r²SCAN+rVV10 run on InMgLiO3 [Imm2, No. 44] finished: formation energy = -2.33 eV per atom
r2SCAN run on BeHg2MgO4 [I-42m, No. 121] finished: formation energy = -1.49 eV per atom